First-principles data

hexagonal Pt3Fe3Sb2As (space group P-6) by DFT (r2SCAN) (remark: doubtful: it includes the strain energy of another functional's geometry) => formation energy referenced to the P-62m phases of FePtAs and FePtSb -5.227 meV atom⁻¹